Calculated properties

Crystal & Space group & Case & Theory & Remark & Result \\
\hline
zinc-blende Ge₀.₅Si₀.₅ & - & W-for-Ge substitution (W(Ge)) & r²SCAN with HSE06 band edges & a further charge may be stable & highest stable charge q 0.00 e \\
FeSi-type ruthenium monosilicide & P2₁3, #198 & Sb-for-Si substitution (Sb(Si)) & r²SCAN with HSE06 band edges & a further charge may be stable; this method missed its lab check & highest stable charge q 1 e; lowest thermodynamically stable charge state 0.00 e \\
carbon & Fd3̄m, #227 & substitutional Zr dopant (Zr(C)) & DD-RSH-CAM & - & highest stable charge q 1 e; lowest thermodynamically stable charge state -1 e \\
In3AlAs4 & P-43m & interstitial W, an ordered alloy & r²SCAN+rVV10 with HSE06 band edges & a lower state may be missing; a charge may not be stable & highest stable charge q 4 e \\
β-molybdenum disilicide & - & Ti interstitial defect (Tiᵢ) & r²SCAN with HSE06 band edges & a lower state may be missing; a further charge may be stable; a charge may not be stable; this method missed its lab check & highest stable charge q 2 e; lowest thermodynamically stable charge state 0.00 e \\
ordered Ga₀.₁₂₅Al₀.₈₇₅N & Cm, #8 & Ta-for-Ga substitution (Ta(Ga)), chemically ordered alloy & DD-RSH-CAM & - & highest stable charge q 2 e; lowest thermodynamically stable charge state -1 e \\
wurtzite InN & P63mc & Hf on In's site & r²SCAN with HSE06 band edges & a further charge may be stable; this method missed its lab check & highest stable charge q 1 e; lowest thermodynamically stable charge state 0.00 e \\
indium gallium zinc oxide & R3m, #160 & Re-for-Zn substitution (Re(Zn)) & r²SCAN with HSE06 band edges & a charge may not be stable; the carriers may be the host's own; a further charge may be stable & highest stable charge q 5 e \\
wurtzite zinc oxide & - & P-for-Zn substitution (P(Zn)) & r²SCAN with HSE06 band edges & a further charge may be stable & highest stable charge q 3 e; lowest thermodynamically stable charge state 2 e \\
tetragonal PTO & - & P-for-O substitution (P(O)), substitutional site 1b, coordination number 1 with Ti ligands, mean bond length at the site 1.76 Å & r²SCAN with HSE06 band edges & a lower state may be missing; this method missed its lab check & highest stable charge q 7 e \\
zinc-blende InAs & F-43m & Ir on In's site & DD-RSH-CAM & a charge may not be stable; this method missed its lab check & highest stable charge q 2 e \\
silicon-I & - & Mo interstitial defect (Moᵢ) & r²SCAN with HSE06 band edges & a lower state may be missing & highest stable charge q 1 e; lowest thermodynamically stable charge state 0.00 e \\
isolated hafnium adatom on an unsupported 2H-MoS₂ monolayer & - & - & hybrid DFT (HSE06) & a further charge may be stable & highest accessible stable charge state q 2 e; minimum stable charge state 0.00 e \\
rhombohedral Sb2Te3 & R-3m & Zn on Sb's site & DD-RSH-CAM & this method missed its lab check & highest stable charge q 0.00 e; lowest thermodynamically stable charge state -1 e \\
BN & F-43m & P on N's site & DD-RSH-CAM & - & highest stable charge q 1 e; lowest thermodynamically stable charge state 0.00 e \\
zinc-blende gallium arsenide & - & Sb-for-Ga substitution (Sb(Ga)) & DD-RSH-CAM & - & highest stable charge q 2 e; lowest thermodynamically stable charge state 0.00 e \\